Ti2ZrBa3O9 (space group P4/mmm, tetragonal) by PBE (remark: doubtful) -> directional harmonic mean hole mass ⟨1/mh*⟩⁻¹ 1.177 m_e
SnTiSr2O6 (space group Pmm2, orthorhombic) by optB86b-vdW (remark: doubtful) -> directional harmonic mean hole mass ⟨1/mh*⟩⁻¹ 1.132 m_e
SiGeP2O (space group P21) by LAK -> directional harmonic mean hole mass ⟨1/mh*⟩⁻¹ 0.819 m_e
InGa3Al2As6 (space group P3m1), -0.5% biaxial strain in the (11-20) plane by r2SCAN+rVV10 -> directional harmonic mean hole mass ⟨1/mh*⟩⁻¹ 0.223 m_e
Na2CO3 (space group C2/m) by PBEsol (remark: doubtful) -> directional harmonic mean hole mass ⟨1/mh*⟩⁻¹ 2.952 m_e
ordered ZnS0.75Se0.25 (space group Pm, monoclinic), [001] axis strained uniaxially by +0.75% by PBEsol -> directional harmonic mean hole mass ⟨1/mh*⟩⁻¹ 0.376 m_e, strain energy 0.261 meV atom⁻¹, stress along the uniaxial loading direction (positive for tension) 0.673 GPa
NbBiNa2O6 (space group R3, rhombohedral) by PBEsol (remark: doubtful) -> directional harmonic mean hole mass ⟨1/mh*⟩⁻¹ 3.605 m_e
Sn3HfO8 (space group I-42m, tetragonal) by PBEsol (remark: doubtful) -> directional harmonic mean hole mass ⟨1/mh*⟩⁻¹ 2.165 m_e
SnSi2O6 (space group C222, orthorhombic), constrained to the GeSi2O6 lattice by PBEsol (remark: doubtful) -> directional harmonic mean hole mass ⟨1/mh*⟩⁻¹ 2.117 m_e
rock-salt RbF (space group Fm-3m), -3% biaxial strain in the (110) plane by PBE+D4 (remark: doubtful) -> directional harmonic mean hole mass ⟨1/mh*⟩⁻¹ 2.722 m_e
Sr2MgWO6 (space group Fm-3m), at 2 GPa by LDA (remark: doubtful) -> directional harmonic mean hole mass ⟨1/mh*⟩⁻¹ 1.325 m_e
ordered W0.75Mo0.25Se2 (space group Imm2, orthorhombic), -1% isotropic strain within the (001) plane by LDA -> directional harmonic mean hole mass ⟨1/mh*⟩⁻¹ 0.806 m_e
Al3B5N8 (space group Pmm2) by r2SCAN (remark: doubtful) -> directional harmonic mean hole mass ⟨1/mh*⟩⁻¹ 1.098 m_e
As4SSe5, sheet by PBE (remark: doubtful) -> directional harmonic mean hole mass ⟨1/mh*⟩⁻¹ 0.798 m_e
Cs2SnI6 (space group Fm-3m) by PBE (remark: doubtful: the gap is so narrow that the bands may be inverted) -> directional harmonic mean hole mass ⟨1/mh*⟩⁻¹ 1.002 m_e
FeCl3, sheet by PBE (remark: doubtful) -> directional harmonic mean hole mass ⟨1/mh*⟩⁻¹ 4.624 m_e